{"compound": "gaseous SiH2(CF3)", "system": "name: dihydrido(trifluoromethyl)silicon", "method": "ωB97X-D3(BJ)", "zero-point energy [eV]": 0.806, "lowest harmonic wavenumber ν̃_min [cm-1]": 140, "highest harmonic frequency [cm-1]": 2273}
{"compound": "gaseous WO2(NMe2)", "system": "name: (dimethylamido)dioxotungsten", "method": "ωB97X-D3(BJ)", "zero-point energy [eV]": 2.421}
{"compound": "gaseous Si(allyl)(OMe)3⁺", "system": "doublet, rearranged, cation of: (allyl)trimethoxysilane", "method": "ωB97X-D3(BJ)", "zero-point energy [eV]": 5.439}
{"compound": "gaseous EtCOMe⁺", "system": "doublet, cation of: 2-butanone", "method": "ωB97X-D3(BJ)", "zero-point energy [eV]": 3.029}